Computed values

compound; space group; case; method; result
orthorhombic Sn₂STe; Amm2, #38; -; SCAN+rVV10; optical transition energy (median) 1.472 eV
Cd2MgSe2Te; P3m1; -; HSE06+BSE; optical transition energy (median) 4.637 eV
antifluorite magnesium germanide; Fm3̄m, #225; +2% uniaxial strain along [001], other dimensions held; mTASK; optical transition energy (median) 4.346 eV
orthorhombic Pb₃CdSe₄; Amm2, #38; at 2 GPa; rev-vdW-DF2; optical transition energy (median) 2.522 eV
tetragonal MgC₂ (magnesium acetylide); P4₂/mnm, #136; -0.8% biaxial strain in the (001) plane; PBEsol; "optical transition energy (median) 6.361 eV; E(ε) − E(0) 1.356 meV per atom; average in-plane stress (tensile positive) -1.981 GPa"
double perovskite Sr2AlTaO6; Fm-3m; +1% uniaxial strain along [110]; PBEsol; "optical transition energy (median) 8.880 eV; E(ε) − E(0) 0.958 meV per atom; axial stress under uniaxial loading (tensile positive) 2.828 GPa"
cubic Li₃PO₄ (lithium phosphate); P4̄3m, #215; -; r²SCAN; optical transition energy (median) 13.97 eV
tetragonal La₂Ti₂O₅Se₂; I4/mmm, #139; on the lattice of La2Hf2O5Se2; r²SCAN; optical transition energy (median) 5.106 eV
orthorhombic MgZnGa₂Al₂O₈; Imm2, #44; -1.5% biaxial strain in the (001) plane; mTASK; optical transition energy (median) 14.56 eV
HfZrSi2C4; P3m1; +4.5% biaxial strain in the (0001) plane, other dimensions held; r²SCAN; "optical transition energy (median) 4.566 eV; E(ε) − E(0) 59.02 meV per atom; average in-plane stress (tensile positive) 14.52 GPa"
monoclinic Sn₃GeTe₄; P2/c, #13; +3% uniaxial strain along [001]; mTASK; optical transition energy (median) 1.943 eV
cubic LiNbCoAl; F4̄3m, #216; -2.4% uniaxial strain along [110], other dimensions held; HSE06+BSE; optical transition energy (median) 2.644 eV
orthorhombic Y₃GaO₆; Cmc2₁, #36; -; PBEsol; optical transition energy (median) 8.918 eV
monoclinic Al₃BNP₃; Cm, #8; +2% biaxial strain in the (010) plane, other dimensions held; mBEEF; optical transition energy (median) 5.414 eV
InWN3; Pmc21; +3% biaxial strain in the (001) plane; HSE06+BSE; optical transition energy (median) 4.357 eV
monoclinic Y₂ZnSnO₆; C2/m, #12; at 7.5 GPa; TASK; optical transition energy (median) 10.64 eV